Calculated properties

Within r²SCAN+D4, Hf3Bi2N2 (R-3m) is found to have a net magnetization of 0.00 μ_B/atom.
Within DFT (PBEsol), Y₂NiCu₃ (No. 11) is found to have an atomic volume of 16.8 A^3/atom.